Relaxed structures from a DFT study of Cu on In's site at the In core of the 30° Shockley partial in InP (F-43m)

They can include metastable forms and reference structures, such as a clean host or a free molecule. Learned potentials proposed many of the starting structures, and made any amorphous part.

The defect in the dipole's cell (CuIn287P288, charge -2), relaxed in r2SCAN:
576
Lattice="22.3452 -20.4671 0.9988 21.172 20.4671 -0.9253 0 0 16.707" pbc="T T T"
P 13.004 9.791 -0.401
P 27.516 9.775 -0.25
In 15.428 10.644 -0.28
In 29.914 10.633 -0.341
P 15.454 13.21 -0.267
P 17.898 6.386 -0.222
P 25.149 6.37 -0.184
In 20.315 7.226 -0.184
In 27.554 7.22 -0.241
P 20.285 9.782 -0.205
In 22.698 10.627 -0.198
P 22.697 13.184 -0.165
In 25.104 14.034 -0.198
In 17.88 14.052 -0.183
P 22.817 2.965 -0.094
In 17.973 3.833 -0.145
In 25.223 3.813 -0.115
P 17.95 16.612 -0.102
P 25.128 16.589 -0.117
In 20.374 17.474 -0.069
In 15.862 0.439 0.043
In 22.958 0.411 0.037
P 13.523 -0.482 0.144
In 20.708 -2.985 0.176
In 27.994 -2.985 0.247
In 13.55 -3.035 0.296
P 30.526 -7.23 0.398
P 32.967 -3.745 0.38
In 11.179 -6.567 0.485
In 32.944 -6.319 0.492
P 11.226 -4.052 0.496
P 8.741 -7.291 0.621
In 6.346 -3.008 0.739
In 35.399 -2.918 0.831
P 6.387 -0.446 0.873
In 4.053 0.466 0.987
P 42.904 -0.43 1.072
In 40.492 0.425 1.104
P 35.59 -0.38 1.217
P 4.402 3.001 1.239
In 6.857 3.829 1.305
P 6.92 6.388 1.419
In 35.91 3.873 1.49
P 35.965 6.43 1.549
P 9.97 -0.639 1.644
In 9.36 7.205 1.619
P 11.892 2.92 1.721
P 33.502 3.128 1.679
In 31.151 7.277 1.704
P 31.134 9.825 1.734
In 11.793 10.673 1.669
P 14.244 6.381 1.768
P 28.766 6.383 1.841
P 16.651 9.79 1.818
In 26.314 10.625 1.845
In 14.303 3.822 1.851
In 28.837 3.821 1.902
P 21.53 6.375 1.913
In 16.667 7.23 1.854
In 23.941 7.22 1.904
P 23.906 9.777 1.888
In 19.071 10.635 1.879
P 19.086 13.196 1.908
P 26.305 13.181 1.877
In 21.501 14.047 1.93
P 31.24 -0.457 2.023
P 19.192 2.975 1.966
P 26.436 2.968 1.978
In 21.605 3.819 1.985
P 21.559 16.606 2.014
In 23.971 17.469 1.995
P 24.183 -0.443 2.133
In 12.244 0.41 2.147
In 19.361 0.425 2.145
In 26.583 0.414 2.105
In 21.918 -16.624 2.234
P 16.96 -0.428 2.191
P 19.508 -17.486 2.272
P 21.999 -14.066 2.328
In 24.416 -13.215 2.337
In 21.996 -6.394 2.342
P 21.931 -3.839 2.27
In 17.107 -2.981 2.302
In 24.344 -2.995 2.28
In 33.491 0.657 2.3
In 17.193 -13.196 2.388
P 24.442 -10.655 2.371
P 17.201 -10.641 2.422
In 19.608 -9.795 2.373
In 26.864 -9.811 2.418
P 26.854 -7.251 2.389
P 19.584 -7.239 2.358
In 14.756 -6.405 2.447
P 14.714 -3.85 2.409
P 29.231 -3.842 2.368
In 31.651 -2.952 2.405
In 29.277 -6.398 2.465
In 9.963 -3.102 2.482
P 31.725 -10.685 2.564
In 12.375 -9.817 2.566
P 12.359 -7.268 2.61
P 34.16 -7.219 2.606
In 7.535 -6.441 2.717
In 36.592 -6.395 2.817
P 7.559 -3.89 2.778
In 7.818 0.425 2.809
P 36.651 -3.834 2.897
In 39.096 -3.007 2.999
P 2.953 -0.437 3.089
In 0.559 0.435 3.129
P 39.353 -0.456 3.207
In 36.964 0.381 3.28
P 8.13 2.926 3.377
P 37.089 2.961 3.548
P 10.583 6.308 3.729
In 34.776 7.268 3.653
In 10.59 3.721 3.751
In 32.385 3.981 3.807
P 32.349 6.51 3.801
In 12.999 7.211 3.838
P 13.005 9.786 3.776
In 29.928 10.652 3.834
In 27.562 7.233 3.93
P 27.527 9.789 3.926
In 15.429 10.635 3.9
P 15.454 13.199 3.916
P 15.53 2.97 3.978
P 30.042 2.967 3.988
In 17.956 3.817 4.036
P 17.889 6.376 3.955
P 25.157 6.376 3.993
In 20.308 7.223 3.993
P 20.285 9.783 3.97
In 22.699 10.634 3.977
P 22.71 13.194 4.009
In 17.878 14.041 4.001
In 25.121 14.051 3.978
P 22.827 2.969 4.082
In 25.23 3.819 4.059
P 17.941 16.6 4.093
P 25.184 16.613 4.057
In 20.362 17.463 4.115
P 27.747 -0.452 4.234
P 20.597 -0.436 4.225
In 15.666 0.424 4.24
In 22.993 0.418 4.217
In 30.138 0.389 4.164
P 23.119 -17.476 4.319
In 25.542 -16.616 4.331
In 18.307 -16.628 4.373
P 25.624 -14.058 4.429
In 20.794 -13.21 4.422
P 23.209 -7.244 4.438
P 18.324 -3.84 4.384
P 25.567 -3.847 4.388
In 20.726 -2.989 4.354
In 27.987 -2.997 4.43
P 13.227 -0.437 4.369
P 18.386 -14.065 4.463
In 28.052 -13.212 4.499
P 20.812 -10.649 4.459
P 28.089 -10.649 4.517
In 16.004 -9.799 4.522
In 23.227 -9.802 4.456
P 15.979 -7.249 4.518
In 18.381 -6.394 4.45
In 25.629 -6.403 4.466
In 13.48 -2.985 4.475
P 13.604 -10.656 4.619
In 30.518 -9.798 4.632
P 30.532 -7.224 4.572
P 32.987 -3.729 4.554
In 11.114 -6.357 4.671
In 32.951 -6.314 4.665
P 11.061 -3.768 4.691
P 8.734 -7.262 4.798
In 6.43 -3.002 4.908
In 35.456 -2.973 4.999
P 6.722 -0.442 5
In 4.276 0.426 5.129
In 33.599 0.655 5.109
P 42.88 -0.444 5.273
In 40.497 0.431 5.332
P 35.849 -0.468 5.432
P 4.435 2.981 5.405
In 6.878 3.813 5.46
P 6.93 6.377 5.583
In 35.956 3.903 5.654
P 35.982 6.449 5.732
In 9.363 7.204 5.787
In 11.793 10.671 5.843
P 11.842 2.882 5.926
P 33.575 3.101 5.873
P 14.231 6.358 5.949
In 31.145 7.291 5.907
P 31.132 9.834 5.918
In 14.272 3.791 6.041
P 28.764 6.387 6.017
In 16.656 7.217 6.031
P 16.648 9.78 5.998
In 26.31 10.621 6.02
P 19.196 2.975 6.138
In 28.829 3.828 6.055
P 21.529 6.376 6.087
In 23.94 7.22 6.077
P 23.902 9.776 6.063
In 19.068 10.628 6.056
P 19.09 13.188 6.087
P 26.297 13.175 6.058
In 21.505 14.045 6.104
P 26.434 2.968 6.157
In 21.607 3.82 6.158
P 21.567 16.604 6.187
In 23.978 17.477 6.156
P 16.976 -0.436 6.29
P 24.18 -0.442 6.332
P 31.501 -0.37 6.252
In 19.372 0.425 6.284
In 26.575 0.416 6.317
In 21.919 -16.616 6.415
P 19.508 -17.478 6.452
P 21.999 -14.057 6.505
In 24.414 -13.2 6.515
P 24.446 -10.641 6.547
P 19.586 -7.235 6.543
In 21.999 -6.392 6.524
P 14.713 -3.857 6.536
P 21.934 -3.836 6.457
P 29.264 -3.815 6.54
In 17.105 -2.987 6.459
In 24.348 -2.994 6.464
In 17.213 -13.186 6.565
P 17.207 -10.634 6.607
In 19.615 -9.79 6.554
In 26.87 -9.797 6.597
P 26.868 -7.235 6.565
In 14.76 -6.411 6.604
In 29.293 -6.38 6.641
In 31.684 -2.906 6.58
In 12.096 0.395 6.563
P 31.726 -10.686 6.738
In 12.377 -9.823 6.699
P 12.361 -7.276 6.697
P 34.159 -7.219 6.781
In 7.528 -6.455 6.908
In 9.926 -3.096 6.917
In 36.596 -6.414 7.006
P 7.527 -3.908 6.999
P 36.655 -3.855 7.096
In 39.093 -3.002 7.192
P 2.99 -0.427 7.188
In 7.676 0.445 7.231
In 0.593 0.436 7.271
P 39.343 -0.449 7.433
In 36.974 0.464 7.512
P 8.085 2.964 7.577
P 9.927 -0.629 7.749
P 37.113 3.012 7.733
In 34.772 7.29 7.831
In 10.56 3.741 7.941
P 10.572 6.322 7.908
In 32.376 3.915 7.957
P 32.365 6.46 7.976
In 12.995 7.215 8.014
P 13.003 9.789 7.952
In 29.913 10.634 8.02
P 17.895 6.388 8.132
In 27.551 7.22 8.11
P 20.283 9.783 8.149
P 27.515 9.775 8.102
In 15.431 10.632 8.08
P 15.46 13.195 8.104
P 15.56 2.973 8.15
P 30.02 3.001 8.165
In 17.971 3.834 8.208
In 25.223 3.817 8.238
P 25.147 6.372 8.17
In 20.313 7.227 8.169
In 22.696 10.628 8.154
P 22.696 13.185 8.189
In 17.884 14.043 8.179
In 25.102 14.035 8.156
P 25.127 16.59 8.238
In 30.218 0.455 8.301
P 22.819 2.967 8.259
P 17.957 16.603 8.272
In 20.381 17.469 8.294
P 20.555 -0.43 8.408
P 27.831 -0.436 8.401
In 15.859 0.439 8.395
In 22.964 0.414 8.405
P 23.128 -17.475 8.491
In 25.554 -16.616 8.493
In 20.71 -2.982 8.532
P 13.52 -0.482 8.497
In 18.345 -16.613 8.564
P 18.397 -14.054 8.645
P 25.628 -14.058 8.596
In 20.805 -13.202 8.604
P 20.822 -10.643 8.638
In 23.236 -9.795 8.636
P 23.222 -7.237 8.615
In 18.368 -6.387 8.628
In 25.641 -6.392 8.643
P 18.302 -3.83 8.562
P 25.589 -3.834 8.565
In 13.549 -3.035 8.649
In 28.013 -2.989 8.607
In 28.059 -13.223 8.667
P 28.09 -10.656 8.692
In 15.99 -9.791 8.7
P 15.96 -7.236 8.698
P 32.968 -3.745 8.734
P 13.578 -10.624 8.797
In 30.517 -9.803 8.809
P 30.527 -7.227 8.751
In 11.177 -6.566 8.838
In 32.948 -6.332 8.846
P 11.225 -4.051 8.849
P 8.74 -7.291 8.977
In 6.345 -3.007 9.093
In 35.419 -2.997 9.175
P 6.387 -0.445 9.229
In 4.052 0.467 9.345
P 42.942 -0.438 9.451
In 40.547 0.43 9.522
P 35.733 -0.448 9.564
P 4.399 3.002 9.593
In 6.856 3.829 9.659
P 6.919 6.388 9.773
In 35.986 3.909 9.855
P 35.976 6.453 9.905
P 9.969 -0.639 9.999
In 9.359 7.204 9.973
In 11.793 10.671 10.023
In 33.576 0.67 10.08
P 11.89 2.92 10.074
P 33.563 3.16 10.082
P 14.243 6.381 10.121
In 31.155 7.27 10.081
P 31.136 9.818 10.092
In 14.302 3.822 10.204
P 28.765 6.39 10.195
In 16.667 7.228 10.21
P 16.651 9.788 10.18
P 23.904 9.779 10.24
In 19.071 10.633 10.236
In 26.311 10.626 10.198
P 26.304 13.182 10.229
P 19.189 2.975 10.318
P 26.433 2.967 10.331
In 21.601 3.822 10.336
In 28.823 3.834 10.262
P 21.527 6.377 10.265
In 23.937 7.223 10.257
P 19.088 13.192 10.27
In 21.502 14.044 10.287
P 21.562 16.602 10.377
In 23.973 17.468 10.353
P 16.954 -0.428 10.544
P 24.214 -0.435 10.491
P 31.382 -0.426 10.477
In 12.242 0.41 10.5
In 19.355 0.426 10.497
In 26.625 0.416 10.488
P 19.526 -17.477 10.643
In 21.935 -16.618 10.596
P 21.94 -3.832 10.623
In 24.355 -2.988 10.637
P 22.006 -14.059 10.685
In 17.211 -13.184 10.745
In 24.423 -13.208 10.692
P 24.448 -10.647 10.725
In 19.615 -9.788 10.727
P 19.59 -7.233 10.712
P 26.866 -7.238 10.744
In 22.002 -6.388 10.696
P 29.257 -3.819 10.728
In 17.105 -2.981 10.655
P 17.206 -10.632 10.776
In 26.871 -9.801 10.772
In 14.755 -6.406 10.8
In 29.29 -6.384 10.823
P 14.712 -3.851 10.761
In 9.962 -3.102 10.836
In 31.696 -2.976 10.801
P 31.724 -10.686 10.918
In 12.376 -9.818 10.919
P 12.358 -7.27 10.961
P 34.156 -7.22 10.964
In 7.533 -6.438 11.071
P 7.558 -3.888 11.132
In 36.589 -6.396 11.182
In 7.819 0.426 11.164
P 36.637 -3.836 11.276
In 39.08 -3.004 11.359
P 2.963 -0.44 11.453
In 0.573 0.435 11.51
P 39.299 -0.446 11.574
In 36.921 0.444 11.744
P 8.13 2.927 11.73
P 37.101 3.009 11.935
In 34.774 7.266 12.02
In 10.591 3.722 12.104
P 10.583 6.308 12.083
P 13.004 9.787 12.131
P 32.362 6.458 12.155
In 12.999 7.212 12.192
In 29.927 10.654 12.188
P 15.529 2.97 12.331
P 30.012 2.983 12.348
In 32.372 3.916 12.257
P 17.889 6.375 12.311
P 25.153 6.379 12.343
In 20.307 7.222 12.348
In 27.556 7.237 12.286
P 20.286 9.781 12.326
P 27.525 9.793 12.277
In 15.427 10.642 12.258
In 22.699 10.632 12.333
P 15.449 13.207 12.281
In 25.122 14.049 12.333
P 22.822 2.969 12.431
In 17.955 3.817 12.39
In 25.223 3.823 12.411
P 22.713 13.192 12.365
In 17.873 14.049 12.358
P 25.187 16.611 12.413
P 17.93 16.608 12.452
In 20.353 17.463 12.471
P 20.593 -0.437 12.571
P 27.841 -0.431 12.591
In 15.662 0.424 12.594
In 22.988 0.418 12.559
In 30.255 0.442 12.643
P 23.124 -17.475 12.683
In 18.327 -16.613 12.745
In 25.546 -16.614 12.69
P 18.323 -3.841 12.736
P 25.583 -3.835 12.741
In 20.725 -2.989 12.706
P 13.224 -0.438 12.723
P 18.393 -14.053 12.823
P 25.625 -14.057 12.785
In 20.801 -13.201 12.779
P 20.817 -10.642 12.814
In 23.232 -9.794 12.81
P 23.217 -7.236 12.791
In 18.381 -6.394 12.803
In 25.638 -6.393 12.822
In 13.479 -2.986 12.828
In 28.006 -2.982 12.798
In 28.052 -13.212 12.853
P 28.087 -10.649 12.872
In 16.002 -9.801 12.878
P 15.978 -7.25 12.871
P 30.526 -7.227 12.93
P 32.978 -3.749 12.937
P 13.601 -10.658 12.972
In 30.515 -9.799 12.987
In 11.114 -6.359 13.024
In 32.944 -6.321 13.028
P 11.061 -3.769 13.044
P 8.734 -7.261 13.15
In 6.432 -3.002 13.263
In 35.417 -2.875 13.346
P 6.729 -0.443 13.356
In 4.285 0.426 13.489
P 42.851 -0.442 13.631
P 35.454 -0.338 13.655
In 40.455 0.423 13.703
P 4.439 2.981 13.761
In 6.88 3.814 13.815
P 6.931 6.378 13.937
In 35.873 3.901 14.034
Cu 33.543 0.699 14.15
P 35.97 6.45 14.095
In 9.364 7.206 14.141
P 33.562 2.93 14.223
In 11.794 10.674 14.199
P 11.843 2.883 14.28
P 14.231 6.359 14.303
In 31.154 7.282 14.255
P 31.133 9.828 14.263
In 14.274 3.792 14.395
In 28.808 3.84 14.43
P 21.53 6.374 14.441
P 28.761 6.397 14.367
In 16.657 7.218 14.386
In 23.94 7.219 14.433
P 16.648 9.781 14.352
P 23.904 9.775 14.417
In 19.069 10.629 14.41
In 26.311 10.62 14.375
P 19.09 13.19 14.439
P 26.299 13.173 14.413
P 19.196 2.974 14.491
P 26.419 2.965 14.503
In 21.607 3.819 14.511
In 21.505 14.045 14.458
P 21.567 16.604 14.538
In 23.978 17.476 14.508
P 16.974 -0.437 14.641
In 19.37 0.424 14.633
In 26.569 0.409 14.641
P 24.172 -0.444 14.666
P 31.622 -0.326 14.658
P 19.507 -17.485 14.819
In 21.915 -16.617 14.776
P 21.932 -3.838 14.807
In 17.104 -2.988 14.811
In 24.346 -2.995 14.814
P 21.996 -14.059 14.862
In 17.2 -13.19 14.925
In 24.412 -13.201 14.871
P 24.444 -10.643 14.901
In 19.611 -9.792 14.908
P 19.585 -7.236 14.896
P 26.867 -7.237 14.921
In 21.997 -6.393 14.876
P 14.712 -3.858 14.889
P 29.266 -3.813 14.903
In 12.1 0.396 14.919
P 17.203 -10.636 14.962
In 26.868 -9.798 14.952
In 14.76 -6.412 14.957
In 29.291 -6.374 14.999
In 31.678 -2.855 14.95
P 31.726 -10.685 15.092
In 12.376 -9.825 15.054
P 12.361 -7.277 15.051
P 34.156 -7.22 15.139
In 7.529 -6.454 15.261
In 9.928 -3.098 15.271
In 36.579 -6.367 15.353
P 7.529 -3.908 15.352
P 36.618 -3.804 15.441
In 39.059 -2.977 15.539
P 2.986 -0.428 15.538
In 0.587 0.433 15.618
In 7.68 0.446 15.586
P 39.183 -0.417 15.753
In 36.735 0.447 15.768
P 8.088 2.965 15.931
P 9.93 -0.63 16.102
P 37.068 2.991 16.083
In 32.382 3.882 16.249
In 34.754 7.288 16.192
In 10.562 3.742 16.296
P 10.574 6.323 16.262
P 32.355 6.444 16.319
In 12.996 7.216 16.368
P 15.561 2.973 16.504
P 30.008 2.993 16.505
In 30.171 0.433 16.58
P 27.777 -0.441 16.732
P 23.13 -17.478 16.846
In 25.553 -16.617 16.848
P 20.55 -0.432 16.756
In 18.295 -16.629 16.912
P 25.628 -14.06 16.95
P 18.3 -3.832 16.915
P 25.575 -3.843 16.917
P 18.384 -14.067 16.999
In 20.791 -13.211 16.957
In 28.058 -13.225 17.02
P 20.815 -10.651 16.991
P 28.089 -10.658 17.045
In 23.229 -9.802 16.989
P 23.214 -7.244 16.968
In 18.366 -6.389 16.981
In 25.632 -6.399 16.996
In 15.986 -9.793 17.055
P 15.958 -7.238 17.052
P 13.575 -10.623 17.153
In 30.516 -9.803 17.161
